Within the study of a defect (r2SCAN, against HSE06's band edges, with one trapped carrier's self-interaction removed), the Li(Ca) defect in BaCa2O3 (space group P-3m1, trigonal) is found to have a mid-gap defect formation energy in the most favourable chemical-potential limit of 0.64 eV and an E_form (lowest-energy defect site, midgap EF, growth conditions favouring the defect) of 0.64 eV.